{"compound": "regular Si–O bond in the interfacial region of SiO2 on Si(001)", "system": "0.7 Å into the amorphous SiO2 from interface 1, total charge 0, reaction: among the atoms of Si-O + HCl, a step that breaks Cl-H and forms Si-Cl and O-H", "method": "HISS", "remark": "one path at one site in one model; a more direct path may be much lower; not checked against measurements", "apparent reaction barrier measured from the isolated neutral site and gaseous HCl [eV]": 1.73}